First-principles data

According to r2SCAN+rVV10, a free-standing (112) slab of tetragonal (P42/nmc) Hf0.5Zr0.5O2 with 7 cation layers (Miller indices referred to a 3.6 × 3.6 × 5.2 Å cell, alternating Hf and Zr planes, clean surface) (remark: not checked against measurements; it may have no barrier to the lower form; only metastable) has a surface energy σ (mean of both faces) of 1.92 J/m², an energy relative to the most stable structure found for this film of 6 meV per cation and an abs(E_vac(top face) − E_vac(bottom face)) of 0.13 eV.
According to r2SCAN, Al in place of Hf in the a-HfO2 stack between TiN(001) electrodes (distance 3.2 Å to the electrode's outer plane (interface 1), inside amorphous HfO2, coordinated by 1 N + 5 O, areal density 8.6×10¹³ cm⁻²) (remark: one site in one model; the defect moves or rebonds away from this site; includes a wider rearrangement of the stack; not checked against measurements) has a formation energy at the electrode's Fermi level, against fcc Al and hcp Hf of 1.01 eV.
According to r2SCAN, F on O's site next to Hf on Al's site in alpha-Al2O3 [R-3c] (in its lowest form at each charge) (remark: the supercell may bias an open shell's anisotropy; not checked against measurements) has a minimum eigenvalue of the elastic dipole tensor P(q = -1), electron chemical potential at the VBM (positive for a defect that expands the host) of 13.8 eV, an elastic dipole P_mid (intermediate eigenvalue, positive for outward expansion of the crystal), charge -1, EF = VBM of 25.0 eV and a most positive principal value of the elastic dipole tensor for charge state -1, Fermi level pinned at the VBM (positive for an expansive defect) of 34.2 eV.
At the r2SCAN+rVV10 level, Ca-doped polar orthorhombic (Pca2_1) Hf0.5Zr0.5O2 with Ca on 3.12% of cation sites, compensating vacancies on 1.56% and uncompensated vacancies on 1.56% of the O sites (relaxed lattice parameters and positions (zero stress), one Zr16Hf15CaO62 SQS, no configurational averaging) shows a calculated density of 7.988 g/cm3 and an ω_eff of the polar phonons of 301 cm-1.
According to r2SCAN+rVV10, the Ru/o-Hf0.5Zr0.5O2/Ru stack in short circuit ((111)-oriented Pca2_1 film, (0001)-oriented metal) (thickness 6 cation planes, ordered alloy, hcp Ru electrodes strained onto the film, abrupt single-domain, P with respect to cubic fluorite, top interface with its first electrode layer replaced by Al, P directed toward the top) (remark: the same calculation in HSE06 missed its lab check) has a conduction-band offset from the electrode Fermi level (P away from the interface) of 1.72 eV, a Φn (P pointing toward the interface) of 1.40 eV, a p-type Schottky barrier with polarisation pointing away from the interface of 2.85 eV and a hole barrier Φh at the interface with positive bound polarization charge of 3.17 eV.
According to HSE06-D3(BJ)//r2SCAN+rVV10, the etch step (*O)2SiF2 + HF(g) + HF(g) → (*O)SiF3 + *OH + HF(g) (HF breaking the Si-O back bond, with a second HF as the proton's relay; once the site has reacted with 2 HF) on bare siloxane-reconstructed α-quartz SiO2(0001) (simulation box with 1.44 nm² in-plane area) (remark: one edge is a state of the slab's back) has a lowest unoccupied energy level of the slab relative to vacuum after the reaction step and removal of any gaseous product of -2.13 eV.
According to DD-RSH-CAM, interstitial O in MgZnSe2 [P-4m2] (an ordered alloy) (remark: a lower state may be missing; this method missed its lab check) has a (+1/0) charge transition level above the VBM of 0.57 eV, a (+1/0) charge transition level below the CBM of 3.19 eV, a (0/-2) charge transition level above the VBM of 2.35 eV and a (0/-2) charge transition level below the CBM of 1.40 eV.
At the LAK on r2SCAN geometries level, an O atom (bonded to 3 Ga; 2.75 Å from the defect) at an O vacancy (charge +2; the missing O was bonded to 2 Ga and 1 Zn; nearest metals Ga at 2.3 Å, Ga at 2.5 Å, Ga at 2.6 Å, Zn at 3.1 Å and Ga at 3.4 Å) in amorphous Ga-Zn oxide (Ga:Zn = 2:1) (remark: such values missed their lab check; a learned potential made the glass) shows an oxygen-17 quadrupolar coupling C_Q of 5.44 MHz.
At the PBEsol level, In/P co-substituted rutile TiO2 (1 In and 1 P per 16 f.u., each replacing one Ti) (lowest-energy configuration found, relaxed to zero stress, space group Cm, parent rutile axes with a ≤ b) (remark: not checked against measurements) shows a lattice parameter a of 4.604 angstrom, a b-axis length of 4.604 angstrom, a cell parameter along the c axis of 2.943 angstrom, a Vf.u. of 31.19 Å³ and a maximum angular distortion of the unit cell from 90° of 0.9 °.
At the LAK on r2SCAN geometries level, an O atom (of a hydroxyl; neighbours Ga at 2.01 Å (which has 5 O), Zn at 2.02 Å (5 O), Ga at 2.21 Å (5 O); H at 0.976 Å; 0.98 Å from the defect) at two interstitial H from a split H2 (charge 0; as one H on metal and a hydroxyl; the metals nearest to either H are Zn at 1.6 Å, Ga at 2.4 Å, Zn at 2.5 Å, Ga at 2.6 Å and Zn at 2.7 Å) in reduced-density amorphous InGaZnO4 (ρ = 5.53 g cm⁻³) (remark: such values missed their lab check; a learned potential made the glass) shows an oxygen-17 quadrupolar coupling C_Q of -5.52 MHz and an asymmetry parameter of the nuclear quadrupole interaction of 0.52.
According to r2SCAN, a free-standing (001) slab, 0.39 nm thick, of ditungsten nitride [No. 141] (6 atomic layers, W termination top and bottom, bulk-truncated d12(W–N) = 0.14 Å) has a density of states at the Fermi level of 0.381 states/(eV atom).
According to r2SCAN+rVV10, a polar o-phase (Pca21) ZrO2 (011) film with 8 layers of metal ions and vacuum on both sides (polar c axis, coverage of 1 HCl per 38 Å² on each face) (remark: not checked against measurements; includes the effect of the field from its faces' net charge; the bare film is only metastable; it may have no barrier to the lower form; only metastable) has an average adsorption energy E_ads per HCl molecule, referenced to the clean slab (negative if favourable) of -2.412 eV.
According to r2SCAN on r2SCAN+rVV10 geometries, a surface O atom (bonded to H and 2 Hf; 0.5 Å below the adsorbate-free surface's top heavy atom) beside reacted EtSH (split into C2H5S (on Hf) and H (on O)) on clean surface of HfO2 in the amorphous phase (adsorption density 0.84 nm⁻²) (remark: one small patch, and a learned potential made the glass; other products may be lower) has a ground-state q_Bader(O) of -1.35 e and a Bader charge on O in the core-hole state, including the charge of the hole of -0.82 e.
According to optB88-vdW on rev-vdW-DF2 geometries, an ordered monolayer of the carboxylic acid C7H6O2 (R-COOH → RCOO* + ½ H2, R = phenyl) on bare Cu(110) (remark: this kind of calculation missed its lab check) has a packing density with the lowest energy per molecule among 3.19, 3.72 and 4.46 of 4.46 molecules/nm².
According to RPBE//r2SCAN+rVV10, the etch step F2(g) → 2 F (together on the site's own Ge), with the surface's Ge-Ge (the named bond) and Ge-F parted, and Ge-F formed (the first reaction of F2 near the Ge-Ge back bond of (*Ge)(*GeH)2GeF) on Ge(110) with a monolayer of H (one on each outermost Ge atom) (simulation box with 1.36 nm² in-plane area) (remark: not checked against measurements) has a ΔE_ads prior to reaction (< 0 when bound) of -0.01 eV and an energy of the product state with respect to the non-interacting reactants of -5.55 eV.
At the RPBE//rev-vdW-DF2 level, O3* dissociation to O2* + O* on CH2CHCH2/Ir(211) with 1.8 CH2CHCH2 species/nm² (slab area 1.09 × 10⁻¹⁴ cm² per cell) (remark: no saddle, as the path falls straight to the products) shows an energy at the proposed path's maximum minus that of the non-interacting adsorbed products of 2.77 eV and a maximum energy along the proposed reaction path, relative to the gas-phase reactant of -2.78 eV.
At the PBE0-D3(BJ)/SMD//B3LYP-D4 with no outer waters level, aqueous [TeO(OH)5]⁻ + C4H6O6 ⇌ [Te(C4H3O6)(OH)4]⁻ + 2 H2O (ligand, in any protonation state: L-tartrate) (remark: not checked against measurements, and ωB97M-V/SMD's mean absolute error on binding constants is 9.3 log units) shows a decadic logarithm of Keq at 25 °C of 10.4.
According to rev-vdW-DF2//r2SCAN+rVV10, the reaction O-H* + AlMe3 → O-AlMe2* + CH4 (first ligand exchange) on β-Ga2O3(010), hydroxylated, terminal OH 5.8 nm⁻², bridging OH 5.8 nm⁻² (slab model with a 1.37 nm² lateral cell) (remark: r2SCAN+rVV10 missed its lab check on barriers) has an activation energy from the adsorbed state of 0.46 eV, a transition-state energy relative to the separated reactants of -0.85 eV and a backward barrier from the adsorbed products of 2.09 eV.
At the PBEsol level, yttrium-doped ZrO2, antipolar orthorhombic phase (Pbca), 12.5% of cation sites doped, 3.12% of oxygen sites vacant as compensation (lattice-matched to the polar phase's (111) plane under +2% biaxial strain, own minimum-energy orientation, cation disorder from a single Zr28Y4O62 SQS) (remark: not checked against measurements; the polar phase is strongly distorted; a more distorted form of the stress-free polar phase is lower) shows a film energy relative to the polar orthorhombic phase (Pca2_1) film of -22.5 meV per formula unit.
According to LAK on r2SCAN geometries, AlAs (F-43m) with Ge on 6.25% of the Al sites (1.4×10²¹ cm⁻³) (periodic array of neutral dopants, at the undoped r2SCAN lattice, no spin-orbit coupling) (remark: not checked against measurements; one dopant per cell can't show mixed charge states) has a host-band free-carrier density normalised to the dopant density of 0.00.
At the r2SCAN level, a Zn atom (bonded to 5 O; to 4 O without the defect; 3.92 Å from the defect) at interstitial H (charge -1; as H on metal; nearest metals Zn at 1.6 Å, In at 1.8 Å, Zn at 2.4 Å, Zn at 2.9 Å and Zn at 3.1 Å) in amorphous In-Zn oxide (In:Zn = 1:2) (remark: not checked against measurements; a learned potential made the glass; usually not the lowest form at this charge; without the cell's charged background, about 0.2 eV higher per unit of positive charge; with the core hole its sign may differ) shows a ΔEB(Zn 1s, initial state) with respect to the pristine-film Zn average of -0.10 eV and a change in the atom's initial-state Zn 1s binding energy on introducing the defect of 0.07 eV.
At the r2SCAN+rVV10 level, one H2 molecule in In2O3 in non-crystalline form (static, min.-energy site, 1 cell, d(center–nearest atom) = 2.22 Å in pristine glass, min. contact d(H···O) = 2.10 Å) (remark: a learned potential made the glass; for the intact gas, which may also react with the glass) shows a Bader charge q_mol of the molecule of -0.02 e, a bond length r of the molecule of 0.755 angstrom, a greatest distance moved by any atom of the glass of 0.13 angstrom and a glass-network distortion energy ΔE_dist of 0.08 eV.
At the r2SCAN on r2SCAN+rVV10 geometries level, the reaction Hf-O + NH3 → Hf-NH2 + H-O of one molecule with one Hf-O bond in HfAl2O5 in non-crystalline form (one typical site with d(Hf–O) = 2 Å, CN(attacked Hf) = 7 O, CN(leaving O) = 1 Al + 2 Hf, angles at O = 103° and 121° to this bond) (remark: barely checked against measurements; a learned potential made the glass; other bonds change too; probably about 0.2 eV too low, to judge by coupled cluster on molecules; the search is unsure in glasses with a metal; the attacked bond doesn't fully break) shows an E(TS) − E(free molecule) − E(empty glass) of 2.73 eV and an E_act with respect to the molecule's most favorable state next to the bond of 1.73 eV.
According to r2SCAN with a full core hole, an O atom (neighbours Ga at 1.91 Å (which has 4 O), Ga at 2.00 Å (5 O), In at 2.18 Å (5 O), In at 2.33 Å (6 O)) in non-crystalline In-Ga oxide of metal composition In:Ga = 1:5 (pristine, quenched model 5, 1 eV broadening, energies calibrated against the measured ZnO peak) (remark: such values missed their lab check; a learned potential made the glass) has a photon energy at which the O K-edge absorption cross section first reaches 0.25 Mb of 532.71 eV, an O K-edge XAS intensity-weighted average energy (IWAE, 528–548 eV) of 538.37 eV, an O K-edge NEXAFS peak position (1st of 4) of 534.3 eV, an E_peak (O K-edge XAS, 2nd of 4 peaks) of 536.4 eV, an O K-edge absorption peak energy (3rd of 4 peaks) of 538.1 eV and a location of the 4th of 4 maxima in the O K-edge absorption cross-section of 542.2 eV.
According to r2SCAN on r2SCAN+rVV10 geometries, an O atom (bonded to C, and to Ru of the surface; one of 3 alike) of intact adsorbed Cr(CO)6 on clean Ru(0001) surface (adsorption density 0.99 nm⁻²) (remark: at best metastable, as a reacted form is lower) has a ground-state q_Bader(O) of -1.11 e, a Bader charge on O in the core-hole state, including the charge of the hole of -0.75 e and a Bader electrons gained by the adsorbate upon core-hole creation (overestimates the charge transfer) of 0.85.
According to HSE06, OH on S's site in free-standing monolayer SnS (puckered) (remark: such values missed their lab check) has a (+1/-1) charge transition level above the VBM of 1.57 eV, a (+1/-1) charge transition level below the CBM of 0.66 eV and a defect level ε(+1/-1) with respect to the vacuum level of -3.64 eV.
At the DD-r2SCAN + one-dimensional multiphonon theory with HSE06 coupling level, a Ni dopant on a B site in c-boron nitride (total magnetization (μB): 2 for q = -1, 1 for q = -2) (remark: such values missed their lab check badly, and real capture can be far faster) shows an electron capture cross section by direct multiphonon emission at 300 K for the defect in charge state -1 of 3.2e-18 cm².
According to r2SCAN, amorphous indium gallium zinc oxide (In:Ga:Zn = 2:1:1 in atomic ratio) with interstitial oxygen (charge -2, as an oxide ion, with O bonded to Ga at 1.86 Å, Zn at 2.04 Å, In at 2.15 Å, Zn at 2.28 Å) (remark: a learned potential made the glass) has a highest local vibrational mode frequency of the defect (harmonic, frozen host) of 578 cm-1 and a Bader charge on that O atom of -1.29 e.
According to HSE06, O on As's site near the interface of Al2O3 on As-terminated In0.5Ga0.5As(001) (9.4 Å into the In0.5Ga0.5As from interface 2, the lower As-terminated (001) face of In0.5Ga0.5As against Al2O3, at a site bonded to 2 Ga + 2 In) (remark: one site in one model; shallow levels aren't counted) has a stable charge state for EF from EV to EC in In0.5Ga0.5As of 1 e.
At the HSE06 on r2SCAN geometries level, an O atom (bonded to 1 In, 1 Ga and 1 Zn; 3.45 Å from the defect) at an O vacancy holding one H (charge +1; as H on metal; the missing O was bonded to 2 In and 1 Ga; nearest metals In at 1.9 Å, In at 2.1 Å, Ga at 2.8 Å, Zn at 3.3 Å and Ga at 3.4 Å) in a-InGaZnO (In:Ga:Zn = 1:3:2) (remark: such values missed their lab check; a learned potential made the glass) shows an oxygen-17 quadrupolar coupling C_Q of 4.43 MHz.
At the transition-state theory with Eckart tunneling on PW6B95-D3(BJ)//ωB97X-D3(BJ) level, the abstraction reaction Ta(CH3)3Cl2 + NH2 → Ta(CH2)(CH3)2Cl2 + NH3 in the gas phase (remark: not checked against measurements) shows a log10 k_HPL at 100 °C (k in cm³/molecule/s) of -16.5, a log10 k_HPL at 200 °C (k in cm³/molecule/s) of -15.9, a log10 k_HPL at 300 °C (k in cm³/molecule/s) of -15.4 and a log10 k_HPL at 400 °C (k in cm³/molecule/s) of -15.0.
According to rev-vdW-DF2//r2SCAN+rVV10, the removal of one surface atom as NbO2(g) on O-covered Nb(110) at a coverage of 26.1 O atoms/nm², starting from the clean surface (periodic surface cell, 0.92 nm² in area) (remark: not checked against measurements; a rebuilt layer, which a real surface needn't reach; an upper bound) has a removal energy at the easiest site found, with any ligands taken from the surface of 9.82 eV.